Calculated properties

Within HSE06 hybrid DFT, S_Se (q = 0) (site 2 of 3) in monoclinic ordered ZnS0.25Se0.75 in #8 (32 atoms/cell) is found to have a mean outward displacement of first-shell atoms from the defect site of -0.087 angstrom and a greatest distance moved by any host atom of 0.090 angstrom.

Within r2SCAN meta-GGA, Va_Ba (q = 0) in rhombohedral Ba3Au4 in #148 (28 atoms/cell) is found to have a mean outward displacement of first-shell atoms from the defect site of 0.076 angstrom and a greatest distance moved by any host atom of 0.789 angstrom.